DFT results

We ran HSE06@PBE on KNaH2 (space group P4/mmm) and found that its computed smallest direct gap is 3.735 eV.